Simulation summary

1. hexagonal lanthanum(0001) grown on iron(110), fit 2: r2SCAN+rVV10 work of separation (WoS) 3.12 J/m^2, shortest nearest-neighbour distance across the interface 2.66 angstrom, work function difference (La minus Fe) -1.67 eV
2. NbBO4(110) grown on lead telluride (111): r2SCAN+rVV10 work of separation (WoS) 0.304 J/m^2, shortest nearest-neighbour distance across the interface 2.73 angstrom, dipole potential step across the interface 1.12 eV
3. niobium digermanide (10-11) grown on tantalum digermanide (10-11): r2SCAN+rVV10 work of separation (WoS) 3.65 J/m^2, shortest nearest-neighbour distance across the interface 2.64 angstrom, work function difference (NbGe2 minus TaGe2) 0.269 eV
4. titanium(0001) grown on monoclinic bismuth vanadate (110): r2SCAN+rVV10 (remark: this method failed a lab check: work of separation) work of separation (WoS) 4.45 J/m^2
5. Pna21 MgGeN2(100) on Cmcm KCuO2(010), fit 3: r2SCAN+rVV10 work of separation (WoS) 0.459 J/m^2, shortest nearest-neighbour distance across the interface 2.14 angstrom, dipole potential step across the interface 1.93 eV
6. NdZn(110) grown on Hf3AlN(010): r2SCAN+rVV10 work of separation (WoS) 2.95 J/m^2, shortest nearest-neighbour distance across the interface 2.72 angstrom, work function difference (NdZn minus Hf3AlN) -0.962 eV
7. tantalum(V) nitride (110) grown on zinc oxide (11-20): r2SCAN+rVV10 work of separation (WoS) 1.58 J/m^2, shortest nearest-neighbour distance across the interface 1.89 angstrom, dipole potential step across the interface 0.335 eV
8. Pm-3m ScRh3(111) on Pm-3m YPd3(111): r2SCAN+rVV10 work of separation (WoS) 3.83 J/m^2, shortest nearest-neighbour distance across the interface 2.77 angstrom, work function difference (ScRh3 minus YPd3) 0.111 eV
9. lithium sulfide (110) grown on cadmium telluride (110): r2SCAN+rVV10 work of separation (WoS) 0.263 J/m^2, shortest nearest-neighbour distance across the interface 2.65 angstrom, dipole potential step across the interface -0.545 eV
10. Fm-3m HfO2(111) on P63/mmc K3P(0001): r2SCAN+rVV10 work of separation (WoS) 0.338 J/m^2, shortest nearest-neighbour distance across the interface 2.72 angstrom, dipole potential step across the interface 0.682 eV
11. Fm-3m Cu(110) on Pm-3m Na3OCl(110): r2SCAN+rVV10 (remark: this method failed a lab check: work of separation) work of separation (WoS) 1.12 J/m^2
12. I4/mcm Zr2Si(001) on I4/mcm Hf2Si(001): r2SCAN+rVV10 work of separation (WoS) 5.09 J/m^2, shortest nearest-neighbour distance across the interface 2.58 angstrom, work function difference (Zr2Si minus Hf2Si) 0.471 eV